At the PBE+U level, V$_3$O$_7$ in P6$_3$/m (remark: the magnetic order is undecided) shows a largest local moment of 0.29 μ_B, a spontaneous magnetization of 0.07 T, a magnitude of the spin polarization at the Fermi level of 100 % and an E(lowest non-FM order) − E(FM) of 1 meV per magnetic atom. At the DFT-r2SCAN level, hexagonal YMn3NiB in #191 shows a largest local moment of 3.12 μ_B, a spontaneous magnetization of 1.31 T, a magnitude of the spin polarization at the Fermi level of 4 % and an E(lowest non-FM order) − E(FM) of 26.4 meV per magnetic atom. According to r2SCAN+U, TlVCl$_3$ in Pm$\bar{3}$m has a largest local moment of 2.50 μ_B, a spontaneous magnetization of 0.00 T and an E(lowest non-FM order) − E(FM) of -45 meV per magnetic atom. At the DFT-r2SCAN level, CoPtO4 in P21/c shows a largest local moment of 0.25 μ_B, a spontaneous magnetization of 0.21 T, a magnitude of the spin polarization at the Fermi level of 78 % and an E(lowest non-FM order) − E(FM) of 17 meV per magnetic atom. At the DFT-r2SCAN level, FeInF$_6$ in R$\bar{3}$ shows a largest local moment of 4.05 μ_B, a spontaneous magnetization of 0.00 T and an E(lowest non-FM order) − E(FM) of -6 meV per magnetic atom. According to DFT-r2SCAN, VReRuP in I$\bar{4}$ (remark: the magnetic order is undecided) has a largest local moment of 0.29 μ_B, a spontaneous magnetization of 0.00 T, a magnitude of the spin polarization at the Fermi level of 0.0 % and an E(lowest non-FM order) − E(FM) of -2 meV per magnetic atom. At the DFT-r2SCAN level, Mn$_2$Rh$_3$Sb in P$\bar{3}$m1 shows a largest local moment of 4.00 μ_B, a spontaneous magnetization of 1.30 T, a magnitude of the spin polarization at the Fermi level of 95 % and an E(lowest non-FM order) − E(FM) of 26 meV per magnetic atom. According to r2SCAN+U, NiSb$_2$O$_4$ in P4$_2$/mbc has a largest local moment of 1.70 μ_B, a spontaneous magnetization of 0.00 T and an E(lowest non-FM order) − E(FM) of -6 meV per magnetic atom. At the DFT-r2SCAN level, Rb$_3$Na$_2$Os$_2$O$_{11}$ in P1 (remark: the magnetic order is undecided) shows a largest local moment of 0.73 μ_B, a spontaneous magnetization of 0.04 T and an E(lowest non-FM order) − E(FM) of 0.0 meV per magnetic atom. At the DFT-r2SCAN level, VCo in Pm$\bar{3}$m shows a largest local moment of 1.56 μ_B, a spontaneous magnetization of 0.95 T, a magnitude of the spin polarization at the Fermi level of 63 % and an E(lowest non-FM order) − E(FM) of 78 meV per magnetic atom. According to r2SCAN+rVV10, NbMnNi2Sb2 in P-4m2 has a largest local moment of 4.10 μ_B, a spontaneous magnetization of 0.59 T, a magnitude of the spin polarization at the Fermi level of 0.0 % and an E(lowest non-FM order) − E(FM) of 31 meV per magnetic atom. According to DFT-r2SCAN, LaCoNiP$_2$ in I$\bar{4}$m2 has a largest local moment of 1.20 μ_B, a spontaneous magnetization of 0.25 T, a magnitude of the spin polarization at the Fermi level of 6 % and an E(lowest non-FM order) − E(FM) of 6 meV per magnetic atom. At the r2SCAN+rVV10 level, Cs$_2$Ag$_2$CrS$_4$ in P4$_2$/mcm (remark: the magnetic order is undecided) shows a largest local moment of 1.91 μ_B, a spontaneous magnetization of 0.10 T and an E(lowest non-FM order) − E(FM) of 1 meV per magnetic atom. According to r2SCAN+U, BeCrCl$_4$ in P4$_2$/mcm has a largest local moment of 3.41 μ_B, a spontaneous magnetization of 0.00 T and an E(lowest non-FM order) − E(FM) of -1 meV per magnetic atom. According to DFT-r2SCAN, Na$_2$CuSiO$_4$ in P4$_2$/m has a largest local moment of 0.66 μ_B, a spontaneous magnetization of 0.12 T and an E(lowest non-FM order) − E(FM) of 2 meV per magnetic atom. At the r2SCAN+U+rVV10 level, MoCl$_2$ in C2/m shows a largest local moment of 2.53 μ_B and a spontaneous magnetization of 0.00 T. When TlMnF3 (Pm-3m) is measured, the ordered moment is 4.9 μB (cubic perovskite, for Mn, 4.2 K, neutron diffraction). At the r2SCAN+U level, perovskite TlMnF$_3$ shows a largest local moment of 4.26 μ_B, a spontaneous magnetization of 0.00 T and an E(lowest non-FM order) − E(FM) of -26 meV per magnetic atom. According to r2SCAN+rVV10, FeIn$_2$O$_5$H in P$\bar{3}$m1 has a largest local moment of 3.67 μ_B, a spontaneous magnetization of 0.00 T and an E(lowest non-FM order) − E(FM) of -283 meV per magnetic atom. According to r2SCAN+U, BaLaFeO$_4$ in I4mm has a largest local moment of 3.88 μ_B, a spontaneous magnetization of 0.00 T and an E(lowest non-FM order) − E(FM) of -209 meV per magnetic atom. At the r2SCAN+U level, ZnFe3O6 in P1 shows a largest local moment of 3.89 μ_B, a spontaneous magnetization of 0.46 T and an E(lowest non-FM order) − E(FM) of -122 meV per magnetic atom. At the DFT-r2SCAN level, Gd3Ru2Si3 in Cmcm shows a largest local moment of 7.12 μ_B, a spontaneous magnetization of 0.00 T, a magnitude of the spin polarization at the Fermi level of 0.0 % and an E(lowest non-FM order) − E(FM) of -7 meV per magnetic atom. According to DFT-r2SCAN, Cr$_2$H$_5$ in C2/c has a largest local moment of 2.23 μ_B, a spontaneous magnetization of 0.00 T and an E(lowest non-FM order) − E(FM) of -58.3 meV per magnetic atom. According to r2SCAN+U+rVV10, KFeCl$_4$ in P1 has a largest local moment of 3.90 μ_B, a spontaneous magnetization of 0.00 T and an E(lowest non-FM order) − E(FM) of -3.8 meV per magnetic atom. According to r2SCAN+U, LiNi3O6 in R3 has a largest local moment of 1.12 μ_B, a spontaneous magnetization of 0.13 T and a magnitude of the spin polarization at the Fermi level of 100 %.